Relaxed structures from a DFT study of the etch step (*N)Si(OH)3 + H2O(g) → *NH + Si(OH)4(g) (H2O breaking the last Si-N back bond; once the site has reacted with 2 H2O) on β-Si3N4(0001) with 6.0 OH and 6.0 NH per nm²

They can include metastable forms, forms that only their symmetry keeps from distorting, and reference structures, such as a clean host or a free molecule. Many lattices were held, and may come from another functional. Learned potentials proposed many of the starting structures, and made any amorphous part.

A slab (42 H, 60 N, 12 O and 45 Si atoms), relaxed in r2SCAN+rVV10 with the first 60 atoms held:
159
Lattice="13.1581 0 0 -6.5791 11.3953 0 0 0 25" pbc="T T F"
H 10.91 0.98 6
H 6.86 1.36 6
H 1.97 1.46 6
H 4.33 4.77 6
H 0.28 5.16 6
H 8.55 5.26 6
H -2.25 8.57 6
H 6.86 8.96 6
H 1.97 9.06 6
H 4.55 1.87 6.36
H -0.66 2.73 6.36
H 9.27 3 6.36
H -2.03 5.66 6.36
H 5.92 6.52 6.36
H 2.69 6.8 6.36
H 4.55 9.46 6.36
H -0.66 10.32 6.36
H -3.89 10.6 6.36
N 8.77 0 7.2
Si 10.49 0.21 7.2
Si 7.73 1.38 7.2
Si 1.52 2.21 7.2
N -0.2 2.39 7.2
N 4.61 2.43 7.2
N 8.75 2.78 7.2
N 2.19 3.8 7.2
Si 3.91 4.01 7.2
Si 1.15 5.18 7.2
Si 8.1 6.01 7.2
N -1.97 6.22 7.2
N 6.38 6.19 7.2
N 2.17 6.58 7.2
N 8.768 7.6 7.2
Si -2.67 7.81 7.2
Si 7.73 8.98 7.2
Si 1.52 9.8 7.2
N -0.2 9.99 7.2
N 4.61 10.02 7.2
N -4.41 10.38 7.2
N 4.39 0 8.65
N 10.98 1.02 8.65
N 1.97 1.37 8.65
N 6.78 1.41 8.65
Si 5.06 1.59 8.65
Si -1.15 2.42 8.65
Si 9.25 3.59 8.65
N -2.19 3.8 8.65
N 4.41 4.82 8.65
N 0.2 5.2 8.65
N 8.55 5.17 8.65
Si -1.52 5.39 8.65
Si 5.43 6.22 8.65
Si 2.67 7.38 8.65
N 4.39 7.6 8.65
N -2.17 8.62 8.65
N 1.97 8.97 8.65
N 6.78 9 8.65
Si 5.06 9.19 8.65
Si -1.15 10.02 8.65
Si -3.91 11.18 8.65
N 8.762 0.008 10.105
Si 10.48 0.199 10.092
Si 7.736 1.4 10.098
Si 1.504 2.212 10.094
N -0.221 2.396 10.099
N 4.624 2.418 10.093
N 8.762 2.801 10.103
Si 3.921 4 10.112
Si 1.16 5.187 10.119
Si 8.085 6.005 10.098
N -1.937 6.209 10.112
N 6.359 6.189 10.1
N 2.178 6.593 10.1
N -4.379 7.59 10.12
Si -2.657 7.793 10.102
Si 7.742 8.979 10.098
Si 1.506 9.815 10.095
N -0.218 9.989 10.1
N 4.615 10.014 10.095
N -4.385 10.371 10.097
N 2.199 3.8 10.173
N 10.966 0.998 11.534
N 2.02 1.341 11.464
N 6.791 1.445 11.545
Si 5.072 1.579 11.548
Si 2.673 7.429 11.546
N 1.953 8.993 11.546
Si -1.186 2.395 11.55
Si 9.242 3.608 11.569
N 4.404 4.806 11.577
N 0.25 5.187 11.604
N 8.528 5.182 11.551
Si -1.482 5.375 11.576
Si 5.409 6.228 11.555
N 4.393 7.62 11.64
N -2.154 8.588 11.554
N 6.807 9.034 11.551
Si 5.086 9.207 11.564
Si -1.146 9.991 11.57
Si -3.886 11.17 11.558
N -2.193 3.8 11.667
N -2.17 11.378 11.665
H 2.357 1.978 12.182
H 0.61 1.807 12.909
N 4.48 2.423 12.923
N 6.43 6.274 12.945
N 2.199 6.566 12.927
Si 10.449 0.237 13.017
Si 7.716 1.37 13.013
N -0.275 2.29 12.987
N 8.744 2.748 12.979
Si 8.129 6.043 13.006
N -2.019 6.24 12.976
Si -2.682 7.832 13.024
Si 7.738 8.985 13.022
Si 1.545 9.815 13.023
N -0.16 9.993 12.983
N 4.57 10.062 12.967
N -4.419 10.372 12.982
N 8.751 0.012 13.117
Si 3.956 4.05 13.083
Si 1.188 5.219 13.093
N -4.377 7.621 13.143
H 4.013 1.784 13.568
H 9.522 2.623 13.632
H -0.228 3.08 13.611
N 2.276 3.952 13.603
H -2.521 5.618 13.615
H 6.132 7.005 13.597
H 4.125 9.44 13.645
H -0.464 10.72 13.634
H 2.845 6.646 13.712
H -3.707 10.364 13.712
H 5.57 5.223 13.987
H -0.659 5.892 14.067
H 11.75 1.52 14.173
H 5.985 1.965 14.235
H 8.457 4.245 14.213
H -1.293 9.001 14.235
O 10.867 1.111 14.324
O 6.714 1.327 14.303
O 4.73 4.808 14.3
O 8.63 5.2 14.31
O 0.121 5.348 14.335
O -2.206 8.679 14.332
O 6.756 8.92 14.324
H 6.031 9.565 14.271
O 2.116 9.09 14.362
H 1.731 0.789 14.498
H 1.999 8.147 14.527
O 2.399 1.424 14.783
Si 2.045 3.005 15.057
H 3.822 5.876 15.474
O 0.539 3.091 15.648
H 0.144 3.975 15.56
O 3.319 6.696 15.648
O 3.173 3.493 16.127
H 2.941 6.59 16.525
H 3.347 2.891 16.855

A slab (42 H, 60 N, 12 O and 45 Si atoms), relaxed in r2SCAN+rVV10 with the first 60 atoms held:
159
Lattice="13.1581 0 0 -6.5791 11.3953 0 0 0 25" pbc="T T F"
H 10.91 0.98 6
H 6.86 1.36 6
H 1.97 1.46 6
H 4.33 4.77 6
H 0.28 5.16 6
H 8.55 5.26 6
H -2.25 8.57 6
H 6.86 8.96 6
H 1.97 9.06 6
H 4.55 1.87 6.36
H -0.66 2.73 6.36
H 9.27 3 6.36
H -2.03 5.66 6.36
H 5.92 6.52 6.36
H 2.69 6.8 6.36
H 4.55 9.46 6.36
H -0.66 10.32 6.36
H -3.89 10.6 6.36
N 8.77 0 7.2
Si 10.49 0.21 7.2
Si 7.73 1.38 7.2
Si 1.52 2.21 7.2
N -0.2 2.39 7.2
N 4.61 2.43 7.2
N 8.75 2.78 7.2
N 2.19 3.8 7.2
Si 3.91 4.01 7.2
Si 1.15 5.18 7.2
Si 8.1 6.01 7.2
N -1.97 6.22 7.2
N 6.38 6.19 7.2
N 2.17 6.58 7.2
N 8.768 7.6 7.2
Si -2.67 7.81 7.2
Si 7.73 8.98 7.2
Si 1.52 9.8 7.2
N -0.2 9.99 7.2
N 4.61 10.02 7.2
N -4.41 10.38 7.2
N 4.39 0 8.65
N 10.98 1.02 8.65
N 1.97 1.37 8.65
N 6.78 1.41 8.65
Si 5.06 1.59 8.65
Si -1.15 2.42 8.65
Si 9.25 3.59 8.65
N -2.19 3.8 8.65
N 4.41 4.82 8.65
N 0.2 5.2 8.65
N 8.55 5.17 8.65
Si -1.52 5.39 8.65
Si 5.43 6.22 8.65
Si 2.67 7.38 8.65
N 4.39 7.6 8.65
N -2.17 8.62 8.65
N 1.97 8.97 8.65
N 6.78 9 8.65
Si 5.06 9.19 8.65
Si -1.15 10.02 8.65
Si -3.91 11.18 8.65
N 8.77 0.012 10.12
Si 10.492 0.207 10.103
Si 7.734 1.4 10.1
Si 1.5 2.207 10.101
N -0.222 2.411 10.096
N 4.625 2.416 10.092
N 8.761 2.798 10.102
Si 3.923 3.996 10.119
Si 1.161 5.186 10.113
Si 8.084 6.002 10.099
N -1.946 6.21 10.105
N 6.356 6.192 10.102
N 2.183 6.59 10.098
N 8.777 7.585 10.124
Si -2.66 7.794 10.1
Si 7.742 8.974 10.094
Si 1.51 9.819 10.092
N -0.213 9.99 10.097
N 4.614 10.013 10.1
N -4.371 10.348 10.082
N 2.2 3.8 10.192
N 1.986 1.3 11.44
N 6.786 1.442 11.55
Si 5.059 1.566 11.545
Si 2.662 7.423 11.546
N 1.954 8.992 11.541
N 6.803 9.023 11.547
Si -3.895 11.155 11.544
N 11 1.004 11.551
Si -1.158 2.419 11.568
Si 9.243 3.606 11.565
N 4.42 4.799 11.59
N 0.239 5.21 11.583
N 8.521 5.175 11.551
Si -1.498 5.38 11.568
Si 5.415 6.227 11.563
N -2.148 8.582 11.551
Si 5.085 9.201 11.565
Si -1.147 9.987 11.563
N 10.959 3.806 11.653
N 4.383 7.612 11.661
N -2.175 11.366 11.653
H 2.047 1.808 12.316
N 4.459 2.398 12.922
N 2.167 6.55 12.937
Si 10.475 0.245 13.024
Si 7.717 1.367 13.015
N -0.203 2.524 12.957
N 8.746 2.743 12.975
Si 8.131 6.031 13.01
N -2.029 6.241 12.967
N 6.433 6.267 12.951
Si -2.684 7.83 13.021
Si 7.74 8.967 13.016
Si 1.551 9.828 13.011
N -0.153 10.003 12.973
N 4.578 10.062 12.973
N -4.4 10.331 12.958
N 8.772 0.016 13.133
Si 4.024 4.028 13.098
Si 1.121 5.19 13.082
N -4.377 7.607 13.15
H 0.498 1.867 13.265
H 3.861 1.792 13.492
H 9.519 2.639 13.635
H -2.511 5.618 13.618
H 2.928 6.548 13.614
H 6.134 6.988 13.611
H 4.116 9.44 13.639
H -0.462 10.727 13.624
H -0.495 3.112 13.727
H -3.68 10.323 13.678
N 2.356 4.065 13.783
H 5.598 5.181 14.109
H -0.665 5.853 14.126
H 5.951 1.917 14.22
H 8.444 4.236 14.228
H -1.289 8.996 14.235
H 6.032 9.569 14.245
O 6.712 1.316 14.302
O 2.145 1.528 14.287
O 8.626 5.188 14.316
O 0.097 5.275 14.337
H 1.818 8.085 14.331
O -2.206 8.684 14.326
O 6.755 8.924 14.32
O 2.09 9.014 14.322
O 10.864 1.096 14.36
O 4.737 4.782 14.352
H 11.772 1.416 14.457
H 1.767 0.693 14.586
H 2.55 4.733 14.564
Si 2.05 2.82 15.443
O 0.459 2.485 15.782
H 3.672 1.399 16.102
O 3.359 2.279 16.321
O 2.102 4.325 16.26
H 0.106 3.129 16.404
H 2.839 4.341 16.878

A slab (42 H, 60 N, 12 O and 45 Si atoms), relaxed in r2SCAN+rVV10 with the first 60 atoms held:
159
Lattice="13.1581 0 0 -6.5791 11.3953 0 0 0 25" pbc="T T F"
H 10.91 0.98 6
H 6.86 1.36 6
H 1.97 1.46 6
H 4.33 4.77 6
H 0.28 5.16 6
H 8.55 5.26 6
H -2.25 8.57 6
H 6.86 8.96 6
H 1.97 9.06 6
H 4.55 1.87 6.36
H -0.66 2.73 6.36
H 9.27 3 6.36
H -2.03 5.66 6.36
H 5.92 6.52 6.36
H 2.69 6.8 6.36
H 4.55 9.46 6.36
H -0.66 10.32 6.36
H -3.89 10.6 6.36
N 8.77 0 7.2
Si 10.49 0.21 7.2
Si 7.73 1.38 7.2
Si 1.52 2.21 7.2
N -0.2 2.39 7.2
N 4.61 2.43 7.2
N 8.75 2.78 7.2
N 2.19 3.8 7.2
Si 3.91 4.01 7.2
Si 1.15 5.18 7.2
Si 8.1 6.01 7.2
N -1.97 6.22 7.2
N 6.38 6.19 7.2
N 2.17 6.58 7.2
N 8.768 7.6 7.2
Si -2.67 7.81 7.2
Si 7.73 8.98 7.2
Si 1.52 9.8 7.2
N -0.2 9.99 7.2
N 4.61 10.02 7.2
N -4.41 10.38 7.2
N 4.39 0 8.65
N 10.98 1.02 8.65
N 1.97 1.37 8.65
N 6.78 1.41 8.65
Si 5.06 1.59 8.65
Si -1.15 2.42 8.65
Si 9.25 3.59 8.65
N -2.19 3.8 8.65
N 4.41 4.82 8.65
N 0.2 5.2 8.65
N 8.55 5.17 8.65
Si -1.52 5.39 8.65
Si 5.43 6.22 8.65
Si 2.67 7.38 8.65
N 4.39 7.6 8.65
N -2.17 8.62 8.65
N 1.97 8.97 8.65
N 6.78 9 8.65
Si 5.06 9.19 8.65
Si -1.15 10.02 8.65
Si -3.91 11.18 8.65
N 8.768 0.005 10.117
Si 10.487 0.2 10.097
Si 7.738 1.396 10.099
Si 1.502 2.211 10.095
N -0.223 2.403 10.104
N 4.622 2.412 10.101
N 8.76 2.799 10.102
N 2.198 3.798 10.15
Si 3.92 3.997 10.109
Si 1.162 5.187 10.108
Si 8.085 6.005 10.097
N -1.954 6.211 10.103
N 6.361 6.194 10.101
N 2.187 6.589 10.102
N -4.381 7.59 10.116
Si -2.662 7.795 10.097
Si 7.74 8.975 10.1
Si 1.508 9.811 10.096
N -0.215 9.992 10.097
N 4.62 10.013 10.1
N -4.383 10.366 10.094
N 10.969 1.01 11.541
N 1.991 1.324 11.469
N -2.152 8.588 11.548
N 1.947 8.98 11.544
Si -3.884 11.17 11.547
N 6.795 1.438 11.551
Si 5.075 1.576 11.558
Si -1.187 2.415 11.555
Si 9.238 3.61 11.566
N 4.425 4.794 11.569
N 0.23 5.219 11.57
N 8.52 5.18 11.552
Si -1.494 5.388 11.567
Si 5.419 6.215 11.564
Si 2.677 7.42 11.554
N 6.812 9.024 11.56
Si 5.089 9.199 11.569
Si -1.142 9.989 11.564
N -2.2 3.812 11.655
N 4.396 7.606 11.651
N -2.171 11.375 11.665
H 2.248 1.975 12.208
N 4.568 10.073 12.936
Si 10.45 0.224 13.009
Si 7.721 1.365 13.019
N -0.336 2.371 13.042
N 4.522 2.413 12.962
N 8.747 2.743 12.975
Si 1.165 5.19 13.043
Si 8.125 6.039 13.009
N -2.005 6.239 12.979
N 6.426 6.251 12.963
N 2.191 6.558 12.959
Si -2.676 7.819 13.014
Si 7.735 8.978 13.034
Si 1.553 9.81 13.022
N -0.156 9.999 12.974
N -4.38 10.358 12.997
N 8.755 0.006 13.14
H 0.485 1.788 13.124
Si 3.944 4.03 13.055
N -4.37 7.615 13.12
N 2.255 3.904 13.301
H 4.03 1.795 13.608
H 9.514 2.646 13.643
H -0.268 3.196 13.629
H -2.502 5.618 13.622
H 2.961 6.478 13.623
H 6.099 6.941 13.641
H -3.572 10.186 13.602
H -0.457 10.728 13.624
H 4.418 9.484 13.749
H 1.98 3.141 13.914
H 11.703 1.657 14.019
H 1.962 0.341 14.123
H 5.981 1.946 14.216
H 8.456 4.255 14.233
H 5.435 5.154 14.215
H -0.607 5.739 14.209
H -1.299 9.014 14.216
O 10.922 1.089 14.318
O 6.727 1.328 14.314
O 4.524 4.838 14.349
O 0.165 5.157 14.336
O 8.644 5.206 14.316
H 1.864 8.046 14.271
O -2.216 8.698 14.312
O 6.786 8.918 14.35
O 2.055 8.994 14.34
O 2.059 1.11 14.739
H 6.609 9.754 14.831
H 12.145 0.273 15.373
O 6.442 11.339 15.67
Si 0.973 1.105 15.979
O 0.16 2.507 16.015
H 0.571 3.331 16.288
H 2.514 0.318 17.413
O 1.741 0.886 17.387

A slab (42 H, 60 N, 12 O and 45 Si atoms), relaxed in r2SCAN+rVV10 with the first 60 atoms held:
159
Lattice="13.1581 0 0 -6.5791 11.3953 0 0 0 25" pbc="T T F"
H 10.91 0.98 6
H 6.86 1.36 6
H 1.97 1.46 6
H 4.33 4.77 6
H 0.28 5.16 6
H 8.55 5.26 6
H -2.25 8.57 6
H 6.86 8.96 6
H 1.97 9.06 6
H 4.55 1.87 6.36
H -0.66 2.73 6.36
H 9.27 3 6.36
H -2.03 5.66 6.36
H 5.92 6.52 6.36
H 2.69 6.8 6.36
H 4.55 9.46 6.36
H -0.66 10.32 6.36
H -3.89 10.6 6.36
N 8.77 0 7.2
Si 10.49 0.21 7.2
Si 7.73 1.38 7.2
Si 1.52 2.21 7.2
N -0.2 2.39 7.2
N 4.61 2.43 7.2
N 8.75 2.78 7.2
N 2.19 3.8 7.2
Si 3.91 4.01 7.2
Si 1.15 5.18 7.2
Si 8.1 6.01 7.2
N -1.97 6.22 7.2
N 6.38 6.19 7.2
N 2.17 6.58 7.2
N 8.768 7.6 7.2
Si -2.67 7.81 7.2
Si 7.73 8.98 7.2
Si 1.52 9.8 7.2
N -0.2 9.99 7.2
N 4.61 10.02 7.2
N -4.41 10.38 7.2
N 4.39 0 8.65
N 10.98 1.02 8.65
N 1.97 1.37 8.65
N 6.78 1.41 8.65
Si 5.06 1.59 8.65
Si -1.15 2.42 8.65
Si 9.25 3.59 8.65
N -2.19 3.8 8.65
N 4.41 4.82 8.65
N 0.2 5.2 8.65
N 8.55 5.17 8.65
Si -1.52 5.39 8.65
Si 5.43 6.22 8.65
Si 2.67 7.38 8.65
N 4.39 7.6 8.65
N -2.17 8.62 8.65
N 1.97 8.97 8.65
N 6.78 9 8.65
Si 5.06 9.19 8.65
Si -1.15 10.02 8.65
Si -3.91 11.18 8.65
N 8.764 0.006 10.103
Si 10.482 0.192 10.091
Si 7.738 1.398 10.095
Si 1.503 2.209 10.093
N -0.222 2.387 10.099
N 4.624 2.421 10.095
N 8.761 2.8 10.101
Si 3.917 4.003 10.113
Si 1.159 5.184 10.112
Si 8.09 6.008 10.098
N -1.939 6.211 10.109
N 6.361 6.187 10.1
N 2.171 6.592 10.099
N -4.377 7.596 10.122
Si -2.656 7.797 10.104
Si 7.739 8.982 10.103
Si 1.508 9.814 10.097
N -0.217 9.995 10.1
N 4.618 10.009 10.099
N -4.383 10.373 10.099
N 2.196 3.797 10.169
N 10.967 0.987 11.535
N 2.022 1.343 11.467
N 6.794 1.443 11.544
Si -1.19 2.384 11.547
N 8.569 5.198 11.54
Si 2.666 7.423 11.549
N 1.95 8.993 11.548
Si 5.077 1.595 11.554
Si 9.24 3.612 11.563
N 4.383 4.817 11.575
N 0.238 5.17 11.589
Si -1.493 5.362 11.56
Si 5.417 6.224 11.565
N 4.383 7.611 11.636
N -2.137 8.587 11.559
N 6.808 9.032 11.557
Si 5.085 9.192 11.569
Si -1.143 10.003 11.568
Si -3.885 11.169 11.56
N 10.965 3.788 11.658
N -2.168 11.39 11.676
H 2.368 1.987 12.174
H 0.616 1.828 12.891
N 4.507 2.455 12.94
N 6.456 6.247 12.901
N 2.177 6.537 12.915
Si 10.449 0.227 13.016
Si 7.726 1.373 13.006
N -0.282 2.282 12.988
N 8.747 2.751 12.972
Si 8.124 6.037 13.003
N -2.012 6.213 12.983
Si -2.665 7.82 13.027
Si 7.733 8.961 13.037
Si 1.551 9.809 13.03
N -0.165 10.01 12.998
N 4.56 10.051 12.967
N -4.413 10.356 12.978
N 8.751 0.012 13.106
Si 3.942 4.08 13.073
Si 1.174 5.19 13.066
N -4.355 7.613 13.156
H 4.039 1.81 13.578
H 9.521 2.638 13.63
H -0.247 3.086 13.595
N 2.24 3.902 13.557
H -2.582 5.597 13.572
H -0.433 10.792 13.602
H 2.746 6.756 13.727
H 4.156 9.424 13.664
H -3.697 10.343 13.704
H 5.974 6.381 13.783
H -0.727 5.799 13.964
H -1.252 9.094 14.041
H 11.753 1.498 14.18
H 5.993 1.97 14.209
H 8.431 4.257 14.234
O 10.866 1.098 14.326
O 6.72 1.329 14.297
O 4.628 4.93 14.292
O 8.646 5.203 14.31
O 0.091 5.323 14.31
O -2.096 8.653 14.314
O 2.109 9.003 14.32
H 6.074 9.611 14.306
H 1.778 0.721 14.368
O 6.789 8.959 14.362
O 2.386 1.368 14.754
H 1.456 8.539 14.904
Si 2.029 2.945 14.994
H 4.297 4.629 15.156
H 0.329 6.81 15.475
H 0.153 3.931 15.583
O 0.57 3.06 15.679
H -0.586 8.007 15.727
O 0.329 7.711 15.841
O 3.227 3.445 16.009
H 3.367 2.928 16.808

A slab (42 H, 60 N, 12 O and 45 Si atoms), relaxed in r2SCAN+rVV10 with the first 60 atoms held:
159
Lattice="13.1581 0 0 -6.5791 11.3953 0 0 0 25" pbc="T T F"
H 10.91 0.98 6
H 6.86 1.36 6
H 1.97 1.46 6
H 4.33 4.77 6
H 0.28 5.16 6
H 8.55 5.26 6
H -2.25 8.57 6
H 6.86 8.96 6
H 1.97 9.06 6
H 4.55 1.87 6.36
H -0.66 2.73 6.36
H 9.27 3 6.36
H -2.03 5.66 6.36
H 5.92 6.52 6.36
H 2.69 6.8 6.36
H 4.55 9.46 6.36
H -0.66 10.32 6.36
H -3.89 10.6 6.36
N 8.77 0 7.2
Si 10.49 0.21 7.2
Si 7.73 1.38 7.2
Si 1.52 2.21 7.2
N -0.2 2.39 7.2
N 4.61 2.43 7.2
N 8.75 2.78 7.2
N 2.19 3.8 7.2
Si 3.91 4.01 7.2
Si 1.15 5.18 7.2
Si 8.1 6.01 7.2
N -1.97 6.22 7.2
N 6.38 6.19 7.2
N 2.17 6.58 7.2
N 8.768 7.6 7.2
Si -2.67 7.81 7.2
Si 7.73 8.98 7.2
Si 1.52 9.8 7.2
N -0.2 9.99 7.2
N 4.61 10.02 7.2
N -4.41 10.38 7.2
N 4.39 0 8.65
N 10.98 1.02 8.65
N 1.97 1.37 8.65
N 6.78 1.41 8.65
Si 5.06 1.59 8.65
Si -1.15 2.42 8.65
Si 9.25 3.59 8.65
N -2.19 3.8 8.65
N 4.41 4.82 8.65
N 0.2 5.2 8.65
N 8.55 5.17 8.65
Si -1.52 5.39 8.65
Si 5.43 6.22 8.65
Si 2.67 7.38 8.65
N 4.39 7.6 8.65
N -2.17 8.62 8.65
N 1.97 8.97 8.65
N 6.78 9 8.65
Si 5.06 9.19 8.65
Si -1.15 10.02 8.65
Si -3.91 11.18 8.65
N 8.761 0.006 10.109
Si 10.478 0.198 10.091
Si 7.737 1.398 10.098
Si 1.501 2.209 10.092
N -0.223 2.383 10.099
N 4.63 2.426 10.099
N 8.76 2.799 10.101
Si 3.915 4.005 10.111
Si 1.154 5.179 10.112
Si 8.093 6.006 10.096
N -1.934 6.212 10.109
N 6.363 6.187 10.101
N 2.172 6.587 10.101
N -4.377 7.594 10.115
Si -2.655 7.796 10.103
Si 7.743 8.978 10.099
Si 1.507 9.812 10.102
N -0.219 9.992 10.102
N 4.62 10.017 10.093
N -4.387 10.375 10.099
N 2.196 3.794 10.163
N 10.955 0.996 11.535
N 2.022 1.345 11.467
Si -1.192 2.389 11.547
N 8.58 5.197 11.535
Si 2.666 7.42 11.55
N 6.797 1.443 11.551
Si 5.08 1.598 11.56
Si 9.243 3.609 11.563
N 4.364 4.834 11.576
N 0.232 5.137 11.581
Si -1.491 5.367 11.568
Si 5.415 6.233 11.561
N 4.384 7.618 11.613
N -2.157 8.598 11.553
N 1.961 8.999 11.558
N 6.807 9.017 11.552
Si 5.085 9.195 11.553
Si -1.147 10.001 11.573
Si -3.884 11.172 11.558
N 4.41 0 11.681
N 10.964 3.792 11.665
H 2.367 1.993 12.172
H 0.615 1.833 12.883
N 4.515 2.473 12.945
N 6.449 6.223 12.908
N 2.142 6.563 12.918
N 4.58 10.066 12.944
Si 10.453 0.228 13.016
Si 7.724 1.368 13.018
N -0.287 2.277 12.992
N 8.747 2.747 12.974
Si 8.125 6.032 12.995
N -2.008 6.241 12.971
Si -2.679 7.831 13.021
Si 7.734 8.964 13.023
Si 1.539 9.812 13.036
N -0.161 10.003 12.982
N -4.422 10.364 12.978
N 8.756 0.006 13.14
Si 3.92 4.088 13.063
Si 1.161 5.198 13.064
N -4.374 7.612 13.143
N 2.228 3.894 13.532
H 4.049 1.827 13.584
H 9.522 2.641 13.632
H -0.247 3.089 13.589
H -2.515 5.622 13.609
H -0.474 10.716 13.643
H 4.343 9.41 13.688
H -3.695 10.328 13.694
H 5.962 6.019 13.776
H 2.157 7.139 13.759
H -0.648 5.887 14.088
H 11.765 1.496 14.172
H 5.994 1.978 14.213
H 8.432 4.246 14.214
H 1.8 0.718 14.315
O 10.886 1.079 14.334
O 6.721 1.339 14.309
O 4.593 4.943 14.308
O 8.617 5.197 14.311
O 0.125 5.323 14.331
O -2.208 8.673 14.334
H -1.284 8.971 14.264
H 6.227 9.82 14.33
O 1.883 8.937 14.368
O 6.79 9.03 14.368
O 2.38 1.365 14.741
H 4.237 6.96 14.749
H 2.766 8.841 14.767
Si 2.025 2.943 14.974
H 5.285 8.052 15.024
O 4.332 7.861 15.097
H 4.285 4.58 15.162
H 0.185 3.963 15.578
O 0.578 3.079 15.678
O 3.244 3.431 15.979
H 3.387 2.91 16.774

A slab (42 H, 60 N, 12 O and 45 Si atoms), relaxed in r2SCAN+rVV10 with the first 60 atoms held:
159
Lattice="13.1581 0 0 -6.5791 11.3953 0 0 0 25" pbc="T T F"
H 10.91 0.98 6
H 6.86 1.36 6
H 1.97 1.46 6
H 4.33 4.77 6
H 0.28 5.16 6
H 8.55 5.26 6
H -2.25 8.57 6
H 6.86 8.96 6
H 1.97 9.06 6
H 4.55 1.87 6.36
H -0.66 2.73 6.36
H 9.27 3 6.36
H -2.03 5.66 6.36
H 5.92 6.52 6.36
H 2.69 6.8 6.36
H 4.55 9.46 6.36
H -0.66 10.32 6.36
H -3.89 10.6 6.36
N 8.77 0 7.2
Si 10.49 0.21 7.2
Si 7.73 1.38 7.2
Si 1.52 2.21 7.2
N -0.2 2.39 7.2
N 4.61 2.43 7.2
N 8.75 2.78 7.2
N 2.19 3.8 7.2
Si 3.91 4.01 7.2
Si 1.15 5.18 7.2
Si 8.1 6.01 7.2
N -1.97 6.22 7.2
N 6.38 6.19 7.2
N 2.17 6.58 7.2
N 8.768 7.6 7.2
Si -2.67 7.81 7.2
Si 7.73 8.98 7.2
Si 1.52 9.8 7.2
N -0.2 9.99 7.2
N 4.61 10.02 7.2
N -4.41 10.38 7.2
N 4.39 0 8.65
N 10.98 1.02 8.65
N 1.97 1.37 8.65
N 6.78 1.41 8.65
Si 5.06 1.59 8.65
Si -1.15 2.42 8.65
Si 9.25 3.59 8.65
N -2.19 3.8 8.65
N 4.41 4.82 8.65
N 0.2 5.2 8.65
N 8.55 5.17 8.65
Si -1.52 5.39 8.65
Si 5.43 6.22 8.65
Si 2.67 7.38 8.65
N 4.39 7.6 8.65
N -2.17 8.62 8.65
N 1.97 8.97 8.65
N 6.78 9 8.65
Si 5.06 9.19 8.65
Si -1.15 10.02 8.65
Si -3.91 11.18 8.65
N 8.764 0.006 10.108
Si 10.483 0.196 10.093
Si 7.74 1.4 10.096
Si 1.503 2.211 10.093
N -0.222 2.394 10.1
N 4.625 2.42 10.094
N 8.765 2.801 10.104
Si 3.919 4.002 10.115
Si 1.16 5.188 10.118
Si 8.087 6.006 10.099
N -1.934 6.21 10.113
N 6.36 6.181 10.095
N 2.178 6.592 10.1
N -4.38 7.593 10.121
Si -2.658 7.793 10.103
Si 7.74 8.981 10.1
Si 1.505 9.814 10.095
N -0.219 9.99 10.098
N 4.615 10.012 10.096
N -4.387 10.372 10.095
N 2.197 3.799 10.173
N 10.972 0.99 11.539
N 2.017 1.341 11.465
N 6.795 1.443 11.544
Si 5.078 1.575 11.542
N 8.548 5.193 11.548
Si 2.676 7.43 11.544
N 1.944 8.989 11.548
Si -1.19 2.393 11.55
Si 9.244 3.616 11.568
N 4.398 4.808 11.588
N 0.257 5.201 11.608
Si -1.481 5.379 11.579
Si 5.42 6.226 11.556
N 4.39 7.613 11.618
N -2.154 8.586 11.555
N 6.807 9.042 11.554
Si 5.086 9.196 11.562
Si -1.151 9.991 11.564
Si -3.889 11.168 11.555
N -2.188 3.802 11.665
N -2.173 11.379 11.657
H 2.374 1.982 12.169
H 0.623 1.857 12.898
N 4.49 2.413 12.924
N 6.449 6.275 12.898
N 2.223 6.567 12.949
Si 10.452 0.225 13.02
Si 7.724 1.374 13.011
N -0.278 2.304 12.992
N 8.749 2.749 12.972
Si 8.118 6.042 13.007
N -2.009 6.239 12.985
Si -2.679 7.832 13.031
Si 7.734 8.974 13.029
Si 1.534 9.823 13.019
N -0.168 10.007 12.974
N 4.559 10.043 12.968
N -4.414 10.365 12.979
N 8.753 0.013 13.122
Si 3.975 4.041 13.076
Si 1.198 5.219 13.09
N -4.371 7.62 13.159
H 4.016 1.768 13.558
H 9.518 2.643 13.637
H -0.251 3.114 13.592
N 2.273 3.929 13.576
H -2.531 5.619 13.611
H 4.119 9.404 13.636
H -0.475 10.731 13.627
H 2.957 6.636 13.656
H 6.016 6.733 13.693
H -3.69 10.34 13.696
H -0.654 5.876 14.07
H 11.763 1.507 14.169
H 5.985 1.969 14.202
H -1.281 9.004 14.235
H 6.026 9.63 14.188
O 10.883 1.093 14.327
O 6.72 1.34 14.302
H 8.413 4.267 14.253
O 4.737 4.756 14.348
O 8.637 5.211 14.316
O 0.135 5.34 14.336
O -2.194 8.682 14.333
O 6.755 8.997 14.339
H 1.74 0.729 14.351
H 1.937 8.128 14.436
O 2.063 9.08 14.363
O 2.354 1.371 14.734
Si 2.034 2.951 14.998
H 4.647 6.419 15.057
O 4.347 7.342 15.129
H 4.395 4.342 15.17
H 5.111 7.847 15.433
H 0.197 3.994 15.58
O 0.586 3.108 15.691
O 3.258 3.383 16.022
H 3.398 2.821 16.789
